DFT results

| Compound | Space group | Case | Theory | Remark | Result |
|---|---|---|---|---|---|
| amorphous SiO₂ surface carrying 4.1 × 10¹⁴ OH/cm² | - | band of the rock of CH2 bonded to C and Si (the higher in wavenumber of 2 such; one mode per cell) at the reacting site after the step O-H* + Si(nPr)(OMe)3 → O-Si(nPr)(OMe)2* + MeOH, slab model with a cell area of 1.5 nm² | rev-vdW-DF2 | such values missed their lab check in r2SCAN+rVV10; one small patch, and a learned potential made the glass; the product may have lower forms | harmonic wavenumber 796 cm-1 |
| C | Fd-3m | interstitial H next to interstitial H, charge 0, C3v symmetry, local vibrational mode: the 3rd highest of 3, a bend or wag of H across its bond to C, 2-fold degenerate | PBEsol at r2SCAN's lattice | - | harmonic wavenumber 1821 cm-1 |
| Si(001)-(2×1) surface terminated with chlorine except at the reaction site | - | band of the antisymmetric As-Cl stretch of Cl bonded to As (one mode per cell) at the reacting site after the step AsCl3(g) → AsCl2* + Cl* (at the two atoms of one dimer (bare Si and bare Si)), slab model with a cell area of 2.4 nm² | r2SCAN+rVV10 | the product may have lower forms | harmonic wavenumber 380 cm-1 |
| beta-trisilicon tetranitride | - | Cᵢ center, charge +2, Cs symmetry, local vibrational mode: the 2nd highest of 2, in a phonon gap | RPBE at r2SCAN's lattice | its lab check passed, but had no case like this; the structure may be metastable in r2SCAN; may lie within the host's longitudinal optical band | harmonic wavenumber 740 cm-1 |
| gaseous Sc(NH2) | - | name: amidoscandium | ωB97X-D3(BJ) | - | harmonic wavenumber (mode 1 of 6 in ascending order) 374 cm-1; harmonic wavenumber (mode 2 of 6 in ascending order) 448 cm-1; harmonic wavenumber (mode 3 of 6 in ascending order) 653 cm-1; harmonic wavenumber (mode 4 of 6 in ascending order) 1526 cm-1; harmonic wavenumber (mode 5 of 6 in ascending order) 3546 cm-1; harmonic wavenumber (mode 6 of 6 in ascending order) 3638 cm-1 |
| hydroxylated (1̄11) surface of monoclinic HfO₂ with 2.3 terminal OH/nm² and 2.3 bridging OH/nm² | - | loss peak (mostly the O-H stretch of OH bonded to Hf) in the infrared difference spectrum (after less before, reacting groups only, field normal to the surface, 20 cm-1 line width) of the step O-H* + HfCl4 → O-HfCl3* + HCl, slab model with a cell area of 1.3 nm² | r2SCAN+rVV10 | such values missed their lab check in r2SCAN+rVV10; the product may have lower forms | harmonic wavenumber 3811 cm-1 |
| zinc-blende Si₀.₅Ge₀.₅ | F4̄3m | nearest-neighbor Hᵢ–Hᵢ pair, an ordered alloy, charge 0, C2v symmetry, local vibrational mode: the 4th highest of 4, mainly a rattling of the whole H2 molecule | r2SCAN | - | harmonic wavenumber 662 cm-1; harmonic wavenumber (D in place of H at both of the defect's H) 478 cm-1 |